Within rev-vdW-DF2, the band of the Al-N stretch of NH3 bonded to Al (mixed with the motion of the slab's own bonds; wag of NH2 bonded to Al; 4 modes per cell) on AlN(0001) with three NH$_{2}$ and one NH$_{3}$ per four surface Al atoms (one adsorbate on each) (1.0 nm² supercell) (remark: not checked against measurements; the slab has an unscreened polarization field) is found to have a per-cell infrared absorption intensity for light polarized normal to the surface of 4.1 km/mol.
Within LAK on r2SCAN geometries, an O atom (neighbours Ga at 1.85 Å (which has 4 O), Zn at 2.04 Å (5 O), In at 2.10 Å (6 O); 3.09 Å from the defect) at an O vacancy holding one H (charge -1; as H on metal; the missing O was bonded to 2 In, 1 Ga and 1 Zn; nearest metals Zn at 1.6 Å, In at 2.0 Å, In at 2.7 Å, Ga at 3.3 Å and Zn at 3.4 Å) in InGaZnO$_{4}$ in a low-density amorphous state at 5.53 g/cm³ (remark: such values missed their lab check; a learned potential made the glass; metals trap two of the electrons, and in HSE06 such forms are almost never as stable as charge +1; includes a lasting rearrangement of the glass) is found to have a ¹⁷O quadrupole coupling C_Q (eQV_zz/h) of 3.71 MHz and an electric field gradient asymmetry parameter of 0.53.
Ti(CH3CH(CH3)O)4 adsorbed on Si-terminated C49-TiSi2(021) (axes a < c < b) was studied in rev-vdW-DF2, where its shortest Ti-Si distance (adsorbate Ti, surface Si) equals 3.03 Å, its shortest bond between an Ti atom of the adsorbate and an Ti atom of the surface equals 3.21 Å, its shortest O-Si distance (adsorbate O, surface Si) equals 1.75 Å, its length of the longest C-C bond within the adsorbed species equals 1.52 Å, its max. Ti-O bond length (adsorbate) equals 2.10 Å and its max. C-O bond length (adsorbate) equals 1.49 Å.
Within LAK on r2SCAN geometries, an O atom (bonded to 1 In and 2 Ga; to 1 In and 3 Ga without the defect; 2.14 Å from the defect) at an O vacancy holding two H (charge +2; as one H on metal and a hydroxyl; the missing O was bonded to 2 In and 1 Ga; nearest metals In at 2.1 Å, In at 2.4 Å, Ga at 2.4 Å, Ga at 3.2 Å and Zn at 3.5 Å) in a-In–Ga–Zn–O with cation ratio In:Ga:Zn = 3:1:2 (remark: such values missed their lab check; a learned potential made the glass) is found to have a ¹⁷O quadrupole coupling C_Q (eQV_zz/h) of 3.34 MHz.
Within transition-state theory on rev-vdW-DF2//r2SCAN+rVV10, the reaction O-[C3H9Si]* + TaCl5 → O-TaCl4* + [C3H9Si]Cl at a full inhibitor layer of (dimethylamino)trimethylsilane (bound by SiMe3(NMe2) + H* → SiC3H9* + C2H7N; 2.8 per nm²), less one molecule per cell, on a-SiO$_{2}$ (4.1 OH/nm²) (1.45 nm² slab cell, gas phase at 10 Pa) (remark: not checked against measurements; one patch of a glass that a learned potential made; the slab has a lower form; with estimated vibrations) is found to have a log10[k(400 °C)/s⁻¹] for the adsorbed precursor state reacting of -0.2.
Within RPBE, TiN (Fm-3m) (in shear on (110) along [1-10], other stresses relaxed) (remark: the same calculation in r2SCAN missed its lab check; in r2SCAN an instability sets in before the peak) is found to have a τ$_{ideal}$ (true shear stress, first peak) of 25.4 GPa.
Within r2SCAN+rVV10, the reaction O-[C4H11Si]* + MoCl5 → O-MoCl4* + [C4H11Si]Cl at a full inhibitor layer of butylsilane (bound by SiH3(nBu) + H* → SiC4H11* + H2; 2.7 per nm²) on amorphous Al2O3 with 7.2 OH per nm² (1.11 nm² cell) (remark: an unconfirmed saddle; one patch of a glass that a learned potential made; the slab has a lower form) is found to have a transition-state Bader charge of the reacting O atom of -1.34 e, a transition-state Bader charge of the reacting Si atom of 2.87 e, a transition-state Bader charge of the reacting Mo atom of 2.21 e and a transition-state Bader charge of the reacting Cl atom of -0.64 e.
The reaction Mo(NMe2)4 → Mo(NMe2)3* + NMe2* (Mo(NMe2)4 = tetrakis(dimethylamido)molybdenum) at a full inhibitor layer of bis(dimethylamino)dimethylsilane (bound by SiMe2(NMe2)2 → SiC4H12N* + C2H6N*; 1.3 per nm²), less one molecule per cell, on bare W(110) (1.48 nm² cell, gas at 10 Pa) was studied in transition-state theory on r2SCAN+rVV10 (remark: not checked against measurements; the inhibitors move aside, over an unknown barrier; with estimated vibrations), where its Arrhenius E$_{a}$ of the reaction from the adsorbed state at 250 °C equals 0.31 eV, its lg(A/s⁻¹) for the forward reaction of the adsorbed reactant, T = 250 °C equals 13.1, its log10[k(250 °C)/s⁻¹] for the adsorbed precursor state reacting equals 10.1, its lg(k$_{rev}$/s⁻¹), T = 250 °C equals 5.2 and its log10 of the reaction probability at 250 °C equals 0.0.
the aqueous equilibrium [Cu(H2O)6]²⁺ + C2H4O7P2⁴⁻ ⇌ [Cu(C2H5O7P2)(OH)(H2O)2]²⁻ + 3 H2O (ligand, in any protonation state: 1-hydroxyethane-1,1-diphosphonate) was studied in r2SCAN-D4/SMD//B3LYP-D4 with 12 explicit outer waters (remark: the same calculation in ωB97M-V/SMD missed its lab check; the method's mean absolute error on like measurements is 1.9 log units), where its log10 of the association constant at 25 °C equals 16.4.
The reaction Ge2H6(g) → GeH3* + GeH3* (dissociative adsorption) at the two atoms of the upper terrace's last dimer (bare Si and bare Si) on otherwise H-covered Si(001)-2×1 with rebonded SB steps (4.73 nm² cell) was studied in HSE06-D3(BJ)//r2SCAN+rVV10 with a ωB97M-V cluster correction (remark: r2SCAN+rVV10 missed its lab check on barriers), where its E$_{a}$ (relative to the adsorbed state) equals 0.76 eV, its apparent activation energy (TS relative to the separated reactants) equals 0.27 eV and its energetic span δE, max(E$_{j}$ − E$_{i}$) with state j after state i equals 0.76 eV.
Within HSE06 ΔSCF on r2SCAN geometries, an O atom (neighbours Ga at 1.90 Å (which has 4 O), Ga at 1.91 Å (4 O), Ga at 1.96 Å (5 O); 2.48 Å from the defect) at an O vacancy (charge +2; the missing O was bonded to 3 Ga; nearest metals Ga at 2.3 Å, Ga at 2.4 Å, Ga at 2.7 Å, Ga at 3.0 Å and Ga at 3.3 Å) in amorphous form of Ga$_{2}$O$_{3}$ (remark: not checked against measurements; a learned potential made the glass; without the cell's charged background, about 0.2 eV higher per unit of positive charge) is found to have a core-electron binding energy shift ΔCEBE of O 1s from the O mean in the defect-free film of 0.56 eV.
Within transition-state theory on r2SCAN+rVV10, the reaction CH3* + H* → CH4(g) (recombinative desorption) at two bonded surface atoms (Ga-CH3 and As-H) on otherwise clean GaAs(111)A-2×2 (1.66 nm² cell) (remark: this method missed its lab check on barriers; a higher saddle may lie on the way) is found to have a log k (base 10, s⁻¹), 400 °C of 2.3, a log k (base 10, s⁻¹), 550 °C of 4.3 and a log k (base 10, s⁻¹), 700 °C of 5.6.
the gas-phase reaction TiCpMe3 → TiCpMe2 + Me was studied in a collision-limit estimate on ωB97M(2)//PBE0-D3(BJ) (remark: not checked against measurements), where its log10 of an upper bound on the high-pressure rate constant in s⁻¹ at 200 °C equals -8.2, its log10 of an upper bound on the high-pressure rate constant in s⁻¹ at 300 °C equals -3.7 and its log10 of an upper bound on the high-pressure rate constant in s⁻¹ at 400 °C equals -0.6.
In on Mg's site in rutile MgF2 (P42/mnm) was studied in HSE06 (remark: a charge may not be stable; this method missed its lab check on levels), where its free-to-bound emission linewidth at 300 K (hole capture in charge state 0) equals 0.92 eV.
A Ga atom (neighbours O at 1.81, 1.84 and 1.86 Å; nearest metal Zn at 2.86 Å; 3.18 Å from the defect) with the most spin in its sphere at an O vacancy holding one H (charge 0; as H on metal; the missing O was bonded to 1 In, 1 Ga and 1 Zn; nearest metals Ga at 1.8 Å, In at 2.1 Å, Zn at 2.5 Å, Ga at 2.9 Å and Zn at 3.1 Å) in a-In–Ga–Zn–O with cation ratio In:Ga:Zn = 1:2:1 was studied in HSE06 on r2SCAN geometries (remark: a learned potential made the glass; it may ionize in a larger cell; this form is never the stable one in HSE06), where its local s spin magnetization inside the PAW sphere equals 0.057 electrons, its atomic p spin population (PAW sphere) equals 0.081 electrons and its d spin density integrated over the atom's PAW sphere equals 0.016 electrons.
A Si atom (in ClSi; bonded to Cl, and to 2 O of the surface) of reacted SiCl2 (split into ClSi (on Hf and O) and Cl (on Hf)) on hydroxylated monoclinic HfO2(-111), with 2.3 terminal OH and 2.3 bridging OH per nm² (coverage 0.76 per nm²) was studied in PBEsol ΔSCF on r2SCAN+rVV10 geometries (remark: its lab check passed, but had no case like this; other products may be lower), where its silicon 2p3/2 ionisation energy referred to the adsorbate-free surface's vacuum level after calibration against a single measured line equals 106.61 eV.
Within B2GP-PLYP-D3(BJ)//ωB97X-D3(BJ), the gas-phase dissociative electron attachment e⁻ + ZnH(NHtBu) → ZnH⁻ + NHtBu (remark: not checked against measurements) is found to have a thermochemical threshold E$_{th}$(0 K) of 2.68 eV.
the bond scission of adsorbed CH$_{3}$NCH$_{2}$ that gives CH$_{3}$N* and CH$_{2}$* on the Al-terminated (110) surface of Al$_{3}$Ta was studied in rev-vdW-DF2 (remark: not checked against measurements), where its reaction energy with each species adsorbed separately equals -0.70 eV.
Within B2GP-PLYP-D3(BJ)//ωB97X-D3(BJ), the gas-phase dissociation EtCOOH → CH3CH2CO + OH (parent molecule: propionic acid) (remark: not checked against measurements) is found to have a bond dissociation energy (BDE) at 0 K of 4.57 eV.
Within r2SCAN+rVV10, a free-standing brookite TiO$_{2}$ nanosheet with (010) faces and 6 cation layers (bare slab, Miller indices for a 9.2 × 5.4 × 5.1 Å cell) (remark: not checked against measurements; the k-mesh can miss a band edge) is found to have an EA (bulk band edge, mean of both faces) of 4.72 eV.
the reaction Cu(acac)* + O* → Cu(CH3C(O)CHC(CH2)O)* + OH* on Cu(111) (acac: acetylacetonate) was studied in optB88-vdW//rev-vdW-DF2 (remark: this method puts whole depositions too far uphill), where its reaction energy with each species adsorbed separately equals 0.08 eV.
the reaction CNC(CH3)NC* → CH3CNC* + CN* on Ru(0001) was studied in RPBE//rev-vdW-DF2 (remark: not checked against measurements), where its reaction energy with each species adsorbed separately equals 0.86 eV.
Within RPBE//rev-vdW-DF2, MoO(NH)Cl$_{2}$(ad) → Mo(NH)Cl$_{2}$(ad) + O(ad) on β-Mo$_{2}$N(001) (Mo/N-terminated) (remark: this method puts whole depositions too far uphill) is found to have a reaction energy with each species adsorbed separately of 1.06 eV.
Co(CH$_{2}$CHCH$_{2}$)(CO)$_{3}$ on the Co/Si-terminated CoSi(100) surface at an initial Si adatom coverage of 14.1 nm⁻² (1.56 nm² surface supercell) was studied in RPBE//rev-vdW-DF2 (remark: the same calculation in rev-vdW-DF2 missed its lab check on clean surfaces), where its adsorption energy ΔE$_{ads}$ (exothermic negative) equals 0.29 eV.